a film of Cu(111) on MoB(110) was studied in r²SCAN+rVV10, where its work of interfacial separation per unit area equals 3.60 J m⁻², its work of adhesion (lesser of the work of separation and twice the metal surface energy) equals 3.60 J m⁻², its wetting angle equals 20 ° and its vertical distance across the interface equals 1.58 Å. Pnma MoO₃(100) with a F4̄3m ScPtSb(110) overlayer was studied in r²SCAN+rVV10, where its interface separation energy equals 1.41 J m⁻², its shortest interatomic distance across the interface equals 1.98 Å and its interfacial dipole energy equals -2.37 eV. Within r²SCAN+rVV10, Fm3̄m GeTe(100) with a P4̄m2 AlGaAs₂(100) [zincblende (110)] overlayer is found to have an interface separation energy of 0.58 J m⁻², a shortest interatomic distance across the interface of 2.54 Å and an interfacial dipole energy of 0.30 eV. Within r²SCAN+rVV10, I4₁/a SrWO₄(001) with a P6̄2m TaN(101̄1) overlayer (remark: this method failed a lab check: work of separation) is found to have an interface separation energy of 1.54 J m⁻².